Computed values

r2SCAN+rVV10 with HSE06 band edges run on tetragonal CdZnTe₂(100) [zincblende (110)] with a hexagonal Be(0001) overlayer (remark: this method failed a lab check: a barrier's change between two metals on one substrate) finished: φBn = 0.305 eV, φBp = 1.22 eV
r2SCAN with hybrid band edges run on GaN channel with an Y₀.₈Si₀.₂O₁.₆ dielectric (remark: a learned potential made the glass; this method failed a lab check: barrier for electrons) finished: conduction-band offset ΔEc (insulator relative to the semiconductor) = 2.17 eV
r2SCAN with HSE06 band edges run on Co₂Si/Si(111) metal-semiconductor junction finished: φBn = 0.644 eV, φBp = 0.475 eV
r2SCAN+rVV10 with HSE06 band edges run on interface between Cu(111) and TiO2-ended BaTiO₃(001) finished: φBn = 0.0224 eV